* α-cristobalite SiO2(101) slab bearing 4.9 single silanols (≡Si-OH) per square nanometer of surface, band of the O-H stretch of OH bonded to Si (one mode per cell) at the reacting site after the step O-HfCl3* + H2O → O-HfCl2(OH)* + HCl (earlier: HfCl4 binds at O-H and loses Cl as HCl), in-plane cell area of 1.6 nm²: rev-vdW-DF2 (remark: such values missed their lab check in r2SCAN+rVV10; the product may have lower forms) harmonic normal-mode frequency 3657 1/cm